Calculated properties

Formula, Symmetry, Case, Functional, Remark, ⁹¹Zr anisotropic hyperfine coupling constant b (A∥ = a + 2b) [MHz]
monoclinic ZrO2, -, "Zr-site Y neighboring Zr-site Ta, charge -1, spin 1/2, about C1 symmetry, nucleus: Zr with 7 O at 2.07 to 2.26 Å, 3.46 Å from the atom with the most spin", DD-PBE0 on HSE06 geometries, hardly checked against measurements for such a metal; the isotropic part lacks core polarization, -0.57
HfZrO4, Pc, "Ga on Hf's site next to W on Hf's site, polar orthorhombic phase, Hf and Zr in alternate (001) planes, charge 0, spin 1/2, about C1 symmetry, nucleus: Zr with 7 O at 2.06 to 2.27 Å, 3.39 Å from the atom with the most spin", r²SCAN on HSE06 geometries, hardly checked against measurements for such a metal; the isotropic part lacks core polarization; in a test radical the isotropic part was over 25% off the all-electron value, -0.67